Calculated properties

When a P–F defect pair (PSi–FO) in α-quartz silica (P3₂21) (spin-1/2 center with charge +1 and roughly C1 symmetry) is calculated with DD-PBE0 on HSE06 geometries (remark: this charge is never the stable one), the net spin on all the F atoms is 0.00 electrons, the net spin on all the O atoms is 0.41 electrons, the net spin on all the P atoms is 0.59 electrons and the net spin on all the Si atoms is 0.01 electrons.
We ran PBEsol on HSE06 geometries on a F–Zn defect pair (Fᵢ–Zn_Si) in silicon (Si) (defect charge +1, total spin 1, approximate point group Cs) (remark: the ground state is unsure; not fully relaxed; sensitive to the k-mesh) and found that its net spin on all the F atoms is 0.02 electrons, its net spin on all the Si atoms is 1.83 electrons and its net spin on all the Zn atoms is 0.16 electrons.
When a F–F defect pair (Fᵢ–F_O) in m-hafnium oxide (S = 1/2 center of charge -1 and roughly C1 symmetry, on the O site coordinated by 3 Hf at 2.08 Å on average) is calculated with DD-PBE0 on HSE06 geometries, the net spin on all the F atoms is 0.01 electrons, the net spin on all the Hf atoms is 0.64 electrons and the net spin on all the O atoms is 0.34 electrons.
We ran HSE06 on a H–F defect pair (Hᵢ–Fᵢ) in gallium nitride (GaN) (spin-1/2 center with charge +1 and roughly C1 symmetry) (remark: a lower, rearranged state exists) and found that its net spin on all the F atoms is 0.09 electrons, its net spin on all the Ga atoms is -0.01 electrons, its net spin on all the H atoms is 0.05 electrons and its net spin on all the N atoms is 0.87 electrons.